Calculated properties

r²SCAN+rVV10 predicts that a Cl atom (bonded to B, and to Al of the surface; one of 2 alike) of intact adsorbed BCl3 on bare a-Al2O3 surface (coverage = 0.90/nm2) (remark: one small patch, and a learned potential made the glass; at best metastable, as a reacted form is lower; a bond of the surface opens) has a bond length Cl-B of 1.97 Å, a bond length Cl-Al (to the surface) of 2.42 Å and a height above the adsorbate-free surface's top heavy atom of 1.6 Å.